Computed values

We ran DFT (r2SCAN) on bct indium and found that its ΔEf is 0.00 eV/atom.